Calculated properties

| Formula | Symmetry | System | Theory | Remark | Result |
|---|---|---|---|---|---|
| Al6Cu2RuW(010) surface | Amm2, #38 | slab thickness = 4.3 Å | HSE06 | doubtful: it includes the strain energy of another functional's geometry | surface energy σ 1.4 J/m2 |
| Y3Sb2S | P-3m1, #164 | - | LDA | doubtful: it includes the strain energy of another functional's geometry | E_f -1.5 eV per atom |
| HfTi3Ga2 | Pmc21 | (010) surface, 8.3 Å film | HSE06 | - | calculated band gap 0.0 eV |
| Ga2In2IrSr | Pmma, #51 | - | BEEF-vdW | doubtful: it includes the strain energy of another functional's geometry | E_f -0.4 eV per atom |
| ordered Mg0.5Cd0.25Hg0.25Te | I-4, #82 | neutral Mg vacancy (site 2 of 2), supercell size: 32 atoms, reference: pure elements | HSE06 | doubtful: it includes the strain energy of another functional's geometry | E_form 4.5 eV |
| Au2ScMgSi2(11-20) surface | P-6m2, #187 | slab thickness = 4.2 Å | TM | - | work function 4.3 eV |
| Al2MnTi(110) surface | P4/mmm, #123 | slab thickness = 3.9 Å | PBEsol | - | surface energy σ 2.0 J/m2 |
| ordered Sn0.25Si0.25Ge0.5 | Pm, #6 | neutral Sn on the Ge site (next to 3 Ge and 1 Sn), supercell size: 32 atoms, reference: pure elements | r2SCAN | - | E_form 0.0 eV |